DFT results

compound; space group; system; method; result
Mo6PbSe4S4; P-1; +1% biaxial strain in the (001) plane, other dimensions held; DFT-PBE; "average nearest-neighbor distance 2.495 angstrom; shortest Pb nearest-neighbour distance 2.926 angstrom; longest Pb bond length in the first coordination shell 3.335 angstrom"
AlGa3As4; No. 8; under uniaxial strain of +4.5% in the [001] direction, other dimensions fixed; DFT-PBEsol; "average nearest-neighbor distance 2.485 angstrom; shortest Ga nearest-neighbour distance 2.482 angstrom; longest Ga bond length in the first coordination shell 2.524 angstrom"
vacancy-ordered double perovskite rubidium hexabromostannate; -; -2.25% biaxial (001) strain at constant perpendicular cell length; DFT (r2SCAN); "average nearest-neighbor distance 2.858 angstrom; shortest Rb nearest-neighbour distance 3.717 angstrom; longest Rb bond length in the first coordination shell 3.759 angstrom"
Zr2HfS5Se; No. 156; +2.25% shear, axes [1-100] and [11-20]; PBE+D3(BJ); "average nearest-neighbor distance 2.555 angstrom; shortest Hf nearest-neighbour distance 2.535 angstrom; longest Hf bond length in the first coordination shell 2.555 angstrom"
Mn2FePd3; Cmmm; +1.8% shear strain between [100] and [001]; DFT (LDA); "average nearest-neighbor distance 2.602 angstrom; shortest Fe nearest-neighbour distance 2.602 angstrom; longest Fe bond length in the first coordination shell 2.676 angstrom"
orthorhombic magnesium silicon nitride; No. 33; +3% biaxial (010) strain at constant perpendicular cell length; DFT-PBEsol; "average nearest-neighbor distance 1.855 angstrom; shortest Mg nearest-neighbour distance 2.114 angstrom; longest Mg bond length in the first coordination shell 2.186 angstrom"
Ga5N2P2As; No. 160; under uniaxial strain of +2% in the [0001] direction, other dimensions fixed; DFT-PBE; "average nearest-neighbor distance 2.165 angstrom; shortest Ga nearest-neighbour distance 1.965 angstrom; longest Ga bond length in the first coordination shell 2.512 angstrom"
Sn2SSe3; No. 164; +3% biaxial (0001) strain at constant perpendicular cell length; PBE+D3(BJ); "average nearest-neighbor distance 2.723 angstrom; shortest S nearest-neighbour distance 2.663 angstrom; longest S bond length in the first coordination shell 2.663 angstrom"